Calculations on ring-C6 adsorbed on Si-terminated IrSi(011) (axes b < a < c) (ring-C6: a ring of bare carbon atoms) with rev-vdW-DF2 (remark: this method missed its lab check) yield a formation energy w.r.t. CH$_4$(g) + H$_2$(g) of 11.96 eV.

With RPBE//rev-vdW-DF2, we obtain for SiH$_2$CH$_3$ on Si-terminated tetragonal MoSi$_2$(112) with 14.5 preadsorbed F atoms per nm² (slab cell with a surface area of 1.24 nm²) (remark: the same calculation in rev-vdW-DF2 missed its lab check on clean surfaces; the surface itself rearranges; the layer has a lower arrangement that the search missed; may include a further rebuilding of the surface) a formation energy w.r.t. CH$_4$(g) + SiH$_4$(g) + H$_2$(g) of 1.29 eV and a change in adsorbate binding energy from the clean surface (positive = weakened, negative = strengthened) of 1.45 eV.

With optB88-vdW//rev-vdW-DF2, we obtain for CHCHCHCC adsorbed on Si-terminated CoSi2(111) precovered with 16.1 Si per nm² (1.12 nm² cell) (remark: the same calculation in rev-vdW-DF2 missed its lab check on clean surfaces) a formation energy w.r.t. CH$_4$(g) + H$_2$(g) of 7.31 eV and a change in adsorbate binding energy from the clean surface (positive = weakened, negative = strengthened) of 0.58 eV.

With HSE06 hybrid DFT, we obtain for fluorine incorporated in place of oxygen in an amorphous In-Zn-O network (In-to-Zn ratio of 1 to 1) (O site originally coordinated by Zn (1.93 Å) and three In (2.11, 2.13, 2.62 Å), E$_F$ at the CBM, referenced to ½F$_2$ and ½O$_2$) (remark: a learned potential made the glass; not checked against measurements; one site in one model) a defect formation energy, q = +1 of -1.15 eV and a defect formation energy, q = -1 of 1.76 eV.

Calculations on interstitial O in amorphous InGaZnO4 (cooled at 270 K/ps) (at a site where it rests at charge 0 as a peroxide ion, with O bonded to Ga at 2.10 Å, In at 2.19 Å, Ga at 2.28 Å, and O bonded to In at 2.22 Å, In at 2.24 Å, Fermi level at the conduction band minimum, against ½O2) with DD-PBE0 (remark: a learned potential made the glass; not checked against measurements, and a related check on crystals missed; one site in one model; includes a lasting rearrangement of the glass) yield a defect formation energy, q = -2 of -2.15 eV.

With RPBE//rev-vdW-DF2, we obtain for BO(ads) on Mo(321) (remark: the same calculation in rev-vdW-DF2 missed its lab check) a formation energy w.r.t. BH$_3$(g) + H$_2$O(g) + H$_2$(g) of -2.63 eV.

With optB88-vdW//rev-vdW-DF2, we obtain for CH$_2$N(C)CHC adsorption on Ni-terminated δ-Ni$_2$Si(100), axes ordered b < a < c (remark: the same calculation in rev-vdW-DF2 missed its lab check) a formation energy w.r.t. CH$_4$(g) + NH$_3$(g) + H$_2$(g) of 7.01 eV.

Calculations on Cl on O's site in amorphous In-Ga-Zn oxide (In:Ga:Zn = 2:2:1) (at an O site originally bonded to Ga at 1.86 Å, In at 2.09 Å, In at 2.23 Å, Fermi level at the conduction band minimum, against ½Cl2 and ½O2) with HSE06 hybrid DFT (remark: a learned potential made the glass; not checked against measurements; one site in one model) yield a defect formation energy, q = +1 of 1.07 eV.

Calculations on an O vacancy near the interface of amorphous Al2O3 on amorphous InGaZn4O7 (5.1 Å into the amorphous Al2O3 from interface 2, at a site bonded to 3 Al, Fermi level at the VBM of amorphous InGaZn4O7, against O2 molecules) with HISS (remark: one site in one model; not checked against measurements) yield a formation energy (q = +1) of 2.27 eV and a formation energy (q = 0) of 6.40 eV.

With rev-vdW-DF2, we obtain for O_ad on the N/Ti-terminated (100) facet of TiN (remark: this method missed its lab check) a formation energy w.r.t. H$_2$O(g) + H$_2$(g) of -0.61 eV.

With rev-vdW-DF2, we obtain for Cp adsorbed on Rh(111) precovered with 3.0 I per nm² (slab cell with a surface area of 1.01 nm²) (remark: this method missed its lab check on clean surfaces) a formation energy w.r.t. CH$_4$(g) + H$_2$(g) of 3.76 eV and a change in adsorbate binding energy from the clean surface (positive = weakened, negative = strengthened) of 0.16 eV.

Calculations on interstitial F in amorphous In-Ga-Zn oxide (In:Ga:Zn = 1:1:2) (mean over sites, Fermi level at the conduction band minimum, against ½F2) with DD-PBE0 (remark: a learned potential made the glass; not checked against measurements) yield a defect formation energy, q = -1 of -3.62 eV.

With HISS, we obtain for one N atom replacing one O atom in amorphous In-Ga-Zn oxide (In:Ga:Zn atomic ratio 4:1:1) (host O site with Ga/Zn/In/In neighbours originally at 1.98/2.05/2.11/2.21 Å, E$_F$ at CB minimum, w.r.t. ½N$_2$ and ½O$_2$) (remark: a learned potential made the glass; not checked against measurements, and a related check on crystals missed; a single hole may be bound too weakly; one site in one model; may include the glass's own relaxation) a defect formation energy, q = 0 of 5.19 eV.

Calculations on the SiCl$_3$–NiSi(010) adsorption system (nickel/silicon surface termination, Miller indices in the b < a < c setting) with RPBE//rev-vdW-DF2 (remark: the same calculation in rev-vdW-DF2 missed its lab check) yield a formation energy w.r.t. HCl(g) + SiH$_4$(g) + H$_2$(g) of -2.30 eV.

Calculations on interstitial C near the interface of SiO2 on the polar faces of 4H-SiC (0.5 Å into the 4H-SiC from interface 1, the Si face, (0001), of 4H-SiC against SiO2, bonded to 2 C + 1 Si at charge +2, bonded to 1 C + 3 Si at charge -2, Fermi level at the VBM of 4H-SiC, against graphite) with HISS (remark: one site in one model; not checked against measurements) yield a formation energy (q = +2) of 2.67 eV, a formation energy (q = +1) of 3.60 eV and a formation energy (q = 0) of 5.08 eV.

With r2SCAN+rVV10//rev-vdW-DF2, we obtain for CH2 adsorbed on Mo/N-terminated β-Mo2N(001) (remark: the same calculation in rev-vdW-DF2 missed its lab check) a formation energy w.r.t. CH$_4$(g) + H$_2$(g) of 0.49 eV.